First-principles data

HSE06 run on Rb2CaMgSb2 [I4mm, tetragonal] finished: energy relative to the P-4m2 order = 5.945 meV/atom
PET-OMAD-S (machine-learned potential) run on AgGaTe2 [R3m] finished: energy relative to the P-4m2 order = 60.48 meV/atom
r²SCANh run on In3GaSb4 [I212121] (remark: doubtful: it includes the strain energy of another functional's geometry) finished: energy relative to the P-4m2 order = -5.027 meV/atom
SOGGA11 run on Ga4NPAs2 [I-42m, tetragonal] finished: energy relative to the P-4m2 order = -6.428 meV/atom
vdW-DF2 run on In4PAsSb2 [C2, monoclinic] (remark: doubtful: it includes the strain energy of another functional's geometry) finished: energy relative to the P-4m2 order = -3.448 meV/atom
LDA run on CsK3S2 [Ibam, orthorhombic] (remark: doubtful: it includes the strain energy of another functional's geometry) finished: energy relative to the P-4m2 order = -12.13 meV/atom
GFN1-xTB (tight binding) run on Ga3BP4 [P-4m2, tetragonal], Pmm2 order finished: energy relative to the P-4m2 order = 0.000 meV/atom
HSE06 run on In4BiAs2Sb [C2, monoclinic] (remark: doubtful: it includes the strain energy of another functional's geometry) finished: energy relative to the P-4m2 order = 1.170 meV/atom
optB88-vdW run on CuInSe2 [Ima2], Ima2 order (remark: doubtful: it includes the strain energy of another functional's geometry) finished: energy relative to the P-4m2 order = 24.98 meV/atom
PBEsol+D3 run on Mg2CdZnTe4 [Pmm2, orthorhombic] finished: energy relative to the P-4m2 order = -2.719 meV/atom
HSE06 run on HgCdSeTe [P-4m2], Pmm2 order with 33% unlike pairs (remark: doubtful: it includes the strain energy of another functional's geometry) finished: energy relative to the P-4m2 order = 0.005 meV/atom
TM run on Ti2CrCoPt2Al2 [F222, orthorhombic] (remark: doubtful: it includes the strain energy of another functional's geometry) finished: energy relative to the P-4m2 order = 63.02 meV/atom
BEEF-vdW run on Ta2OsIr2NiZn2 [C222, orthorhombic], C222 order (remark: doubtful: it includes the strain energy of another functional's geometry) finished: energy relative to the P-4m2 order = 6.394 meV/atom
LDA run on Cs2BaCdAs2 [I4mm] (remark: doubtful: it includes the strain energy of another functional's geometry) finished: energy relative to the P-4m2 order = 16.17 meV/atom
PBEsol run on Cd4S2SeTe [I-42m, tetragonal] finished: energy relative to the P-4m2 order = -4.008 meV/atom, hole mass (harmonic mean over directions) = 0.185 m_e
HSE03 run on Ti2Rh2Co2ZnAl [Pmmm, orthorhombic] (remark: doubtful: it includes the strain energy of another functional's geometry) finished: energy relative to the P-4m2 order = 8.449 meV/atom
BEEF-vdW run on copper thiogallate (CuGaS2) [F-43m, cubic] (remark: doubtful: it includes the strain energy of another functional's geometry) finished: energy relative to the P-4m2 order = 91.76 meV/atom
r²SCAN-L run on Ir3NiSi2 [Ibam, orthorhombic] (remark: doubtful: it includes the strain energy of another functional's geometry) finished: energy relative to the P-4m2 order = 12.79 meV/atom
PBEsol run on Cs3RbSe2 [I-42d, tetragonal] finished: energy relative to the P-4m2 order = -1.100 meV/atom
HSE06 run on BAlPSb [Pmm2, orthorhombic] (remark: doubtful: it includes the strain energy of another functional's geometry) finished: energy relative to the P-4m2 order = 40.75 meV/atom